DFT (LDA) run on ferroelectric LiNbO3 (space group R3c), (11-20) surface, 10.1 Å film finished: ionization energy = 7.29 eV
vdW-DF-cx run on Ta2O5 (space group Cmmm), (010) surface, 13.1 Å film finished: ionization energy = 5.53 eV
TPSS run on corundum-type In2O3(0001), 7.3 Å film finished: ionization energy = 6.44 eV [expt.: In2O3 (Ia-3): ionisation energy 8.15 eV]
DFT (LDA) run on BaAgAs(11-20) (space group P6_3/mmc), 9.0 Å film finished: ionization energy = 3.66 eV
PBE+D3(BJ) run on CuAlI4 (space group C2/m), sheet, 2 layers finished: ionization energy = 4.72 eV
DFT (LDA) run on Cs2MgCdBr6(10-10) (space group P-3m1), 6.6 Å film finished: ionization energy = 6.01 eV
PBE+D3 run on LiGaAsI(11-20) (space group R3m), 10.4 Å film finished: ionization energy = 5.01 eV
DFT (r2SCAN) run on In2Sb2Te5Se, ultrathin sheet (remark: doubtful) finished: ionization energy = 4.94 eV
DFT-PBE run on SnSi3 (space group R3m), (11-20) surface, 6.1 Å film, hydrogen-capped finished: ionization energy = 4.84 eV
HSE06@PBE run on HfSiO4(010) (space group Cmmm), 9.8 Å film finished: ionization energy = 8.11 eV
AM05 run on SiSe2(110) (space group I-42d), 12.1 Å film finished: ionization energy = 6.13 eV
PBE0@PBE run on Al2Se3 (space group Cc), (010) surface, 13.4 Å film finished: ionization energy = 7.06 eV
DFT-PBE run on Ba2LaNbO6(010) (space group C2/m), 9.2 Å film finished: ionization energy = 5.02 eV
HSE06@PBE run on CsCl-type KCl(110), 10.9 Å film finished: ionization energy = 6.58 eV [expt.: KCl (phase not stated): ionisation energy 8.6 eV (valence band below vacuum level, electron absorption)]
DFT (r2SCAN) run on ZrTiO4(001) (space group P2_1), 10.3 Å film finished: ionization energy = 4.43 eV
hybrid DFT (HSE06) run on ScNbN2Br2 (space group Pmm2), ultrathin sheet, 2 layers (remark: doubtful) finished: ionization energy = 7.63 eV